At the harmonic transition-state theory on rev-vdW-DF2 level, dissociation of adsorbed Si(CH$_3$)(CHCH$_2$) into adsorbed SiCHCH$_2$ and CH$_3$ on the (101) surface of θ-CuAl$_2$, Al/Cu-terminated (remark: this method missed its lab check on barriers; the surface itself rearranges) shows a log10 k$_{fwd}$ (s⁻¹) at 200 °C of 0.8, a log10 k$_{fwd}$ (s⁻¹) at 300 °C of 2.9 and a log10 k$_{fwd}$ (s⁻¹) at 400 °C of 4.4. At the harmonic transition-state theory on r²SCAN+rVV10//rev-vdW-DF2 level, CCCHO(a) → CHCC(a) + O(a) on the Ir(100) facet (remark: the same calculation in rev-vdW-DF2 missed its lab check on barriers) shows a log10 k$_{fwd}$ (s⁻¹) at 200 °C of 3.1, a log10 k$_{fwd}$ (s⁻¹) at 300 °C of 4.9, a log10 k$_{fwd}$ (s⁻¹) at 400 °C of 6.1 and a log10 of the backward rate constant in site⁻¹ s⁻¹ at 300 °C and unit coverages of 7.7. According to harmonic transition-state theory on rev-vdW-DF2, the reaction CH3CCHCCH* → CH2CCHCCH* + H* on Sc/Si-terminated ScSi(010) (axes c < a < b) (remark: this method missed its lab check on barriers) has a log10 k$_{fwd}$ (s⁻¹) at 200 °C of 5.6, a log10 k$_{fwd}$ (s⁻¹) at 300 °C of 6.8, a log10 k$_{fwd}$ (s⁻¹) at 400 °C of 7.6 and a log10 of the backward rate constant in site⁻¹ s⁻¹ at 300 °C and unit coverages of 7.0. According to harmonic transition-state theory on rev-vdW-DF2, the elementary step Ti(CH$_3$)Cl$_3$* → Ti(CH$_3$)Cl$_2$* + Cl* on Al$_3$Ti(110) (Al termination) with CH$_3$ pre-adsorbed at 7.1 per nm² (lateral cell area: 1.4 nm²) (remark: this method missed its lab check on clean surfaces' barriers; an adsorbed state may be short-lived; the layer has a lower arrangement that the search missed; the surface itself rearranges; the layer rearranges into a higher form than its reference, and a lower one may exist; the search may have missed a lower arrangement of the layer; the layer is metastable; a lower path may have been missed; only an estimate, as no saddle converged; may be too fast, as any rise to the separated fragments isn't counted) has a log10 k$_{fwd}$ (s⁻¹) at 200 °C of -5.5, a log10 k$_{fwd}$ (s⁻¹) at 300 °C of -2.6 and a log10 k$_{fwd}$ (s⁻¹) at 400 °C of -0.5. At the harmonic transition-state theory on optB88-vdW//rev-vdW-DF2 level, MoOBr* → MoBr* + O* on the Mo/N-terminated β-Mo$_2$N(001) surface (remark: the same calculation in rev-vdW-DF2 missed its lab check on barriers) shows a log10 k$_{fwd}$ (s⁻¹) at 200 °C of -4.7, a log10 k$_{fwd}$ (s⁻¹) at 300 °C of -1.6, a log10 k$_{fwd}$ (s⁻¹) at 400 °C of 0.6 and a log10 of the backward rate constant in site⁻¹ s⁻¹ at 300 °C and unit coverages of 8.5. According to harmonic transition-state theory on RPBE//rev-vdW-DF2, surface decomposition of Mo(C$_6$H$_6$)* to Mo* + C$_6$H$_6$* over Mo(110) (remark: an adsorbate's ring lies on the surface, and has nearly left its metal) has a log10 k$_{fwd}$ (s⁻¹) at 200 °C of 9.5, a log10 k$_{fwd}$ (s⁻¹) at 300 °C of 10.1 and a log10 k$_{fwd}$ (s⁻¹) at 400 °C of 10.6. According to harmonic transition-state theory on r²SCAN+rVV10//rev-vdW-DF2, the reaction Ru(C2H5)Cp(CO)2* + O* → Ru(CH3CH)Cp(CO)2* + OH* on Ru(0001) precovered with 5.0 O per nm² (lateral cell area: 1.59 nm²) (remark: the same calculation in rev-vdW-DF2 missed its lab check on clean surfaces' barriers; may be too fast, as any rise to the separated fragments isn't counted) has a log10 of the forward rate constant in s⁻¹ at 200 °C, per site at unit coverages of 1.4, a log10 of the forward rate constant in s⁻¹ at 300 °C, per site at unit coverages of 3.4 and a log10 of the forward rate constant in s⁻¹ at 400 °C, per site at unit coverages of 4.8. At the harmonic transition-state theory on r²SCAN+rVV10//rev-vdW-DF2 level, cyclo[CCHCHCHCHCH]* → cyclo[CCCHCHCHCH]* + H* on Si/Ti-terminated Ti$_5$Si$_3$(0001) (remark: the same calculation in rev-vdW-DF2 missed its lab check on barriers; run without spin, with rev-vdW-DF2's change with spin added; the program warned about an electronic state) shows a log10 k$_{fwd}$ (s⁻¹) at 200 °C of 7.9, a log10 k$_{fwd}$ (s⁻¹) at 300 °C of 8.8, a log10 k$_{fwd}$ (s⁻¹) at 400 °C of 9.5 and a log10 of the backward rate constant in site⁻¹ s⁻¹ at 300 °C and unit coverages of -6.5.